Simulation summary

- bare Si0.5Ge0.5(100) in the p(2×2) buckled-dimer reconstruction, surface Ge atom (bonded to 2 Ge, and to O of the adsorbate; 0.1 Å above the adsorbate-free surface's top heavy atom) beside reacted H2O2 (split into OH (on Ge and Si) and OH (on Si)), coverage 0.82 per nm²: r2SCAN ΔSCF on r2SCAN+rVV10 geometries (remark: one random arrangement of the alloy; a 3p hole stands in for the 3d one; other products may be lower) binding energy Eb of the germanium 3d5/2 level with respect to the vacuum level of the surface without adsorbates (calibrated to one measured line) 34.53 eV, EB(Ge 3d5/2) − EB(substrate Ge 3d5/2) 0.62 eV, Ge 3d5/2 core-level shift excluding final-state screening, relative to the same line of the substrate 0.38 eV, final-state term of ΔEB(Ge 3d5/2) relative to the substrate peak 0.24 eV
- unpassivated germanium (100) in the p(2×2) tilted-dimer structure, surface Ge atom (bonded to 3 Ge, and to In of the adsorbate; 0.2 Å below the adsorbate-free surface's top heavy atom; one of 2 alike) beside the adsorbed product of the step InMe3 → InMe2* + Me*, coverage 0.78 per nm²: r2SCAN ΔSCF on r2SCAN+rVV10 geometries (remark: its lab check passed, but had no case like this; a 3p hole stands in for the 3d one; the product may have lower forms) binding energy Eb of the germanium 3d5/2 level with respect to the vacuum level of the surface without adsorbates (calibrated to one measured line) 33.28 eV, EB(Ge 3d5/2) − EB(substrate Ge 3d5/2) -0.52 eV, Ge 3d5/2 core-level shift excluding final-state screening, relative to the same line of the substrate -0.53 eV, final-state term of ΔEB(Ge 3d5/2) relative to the substrate peak 0.01 eV